DFT results

tetragonal SrPdRhGe2 in P4/nmm, No. 129, neutral Sr vacancy, 30-atom supercell by hybrid DFT (HSE06) => density of states within about 0.4 eV of the Fermi level 0.356 states/eV per atom
Ti2IrGe2 in P4/mnc, (101) surface, 9.6 Å film by PET-MAD-S 1.6 (machine-learned potential) => surface energy 1.41 J/m²
monoclinic CuAlSeTe in Cc, No. 9, (010) face, 8.2 Å thick film by DFT (r2SCAN) => surface energy 0.42 J/m²
rhombohedral Au2GeSb in R-3m, No. 166, (11-20) face, 5.9 Å thick film by SCAN+rVV10 (remark: doubtful: it includes the strain energy of another functional's geometry) => surface energy 0.86 J/m²
monoclinic Sr6Y3CdAg5 in C2/m, No. 12, far configuration by HSE12s => density of states within about 0.4 eV of the Fermi level 0.783 states/eV per atom
orthorhombic Ta7Mo5 in Cmmm, No. 65, substitutional Zr impurity at the Ta site (next to 8 Ta), 1 out of 14 by DFT-PBEsol => density of states within about 0.4 eV of the Fermi level 0.856 states/eV per atom
Cd3Zn2S3Te2 in Cm, (010) surface, 6.3 Å film by DFT (r2SCAN) => electron affinity 3.64 eV
orthorhombic NaCuF3 in Pnma, No. 62, (100) face, 11.1 Å thick film by DFT (r2SCAN) => surface energy 0.41 J/m²
rhombohedral RbK4CuSb2 in R-3m, No. 166, (11-20) face, 11.8 Å thick film by r²SCAN+D4 => surface energy 0.36 J/m²
cubic MoCo2Al in Fm-3m, No. 225, (110) face, 4.1 Å thick film by PBEsol+DMFT => largest lasting moment of a d shell in the paramagnet 0.300 μB, largest instantaneous moment of a d shell 1.811 μB, mass enhancement of the quasiparticles 1.459
La5Tl3 in C2/c, neutral Tl interstitial, 32-atom cell, Tl-rich by SevenNet-0 (machine-learned potential) => formation energy 0.26 eV
hexagonal Sc4InBiN2 in P-6m2, No. 187, neutral Sc vacancy (site 1 of 2), 32-atom cell, μ_i = μ_i(pure element) by DFT (LDA) (remark: doubtful: it includes the strain energy of another functional's geometry) => formation energy 2.97 eV